Task: estimate the HISS result for an In vacancy near where Al2O3 meets the cation-terminated (001) face of In0.5Ga0.5As (cation-terminated In0.5Ga0.5As(001)/Al2O3, lower face, interface 2, 0.3 Å inside the In0.5Ga0.5As, 2 As + 3 O site coordination) (remark: one site in one model; one charge is only metastable; includes a wider rearrangement of the stack; the same calculation in HSE06 missed its lab check).
Answer: ε(-2/-3) − E_VBM, In0.5Ga0.5As 1.00 eV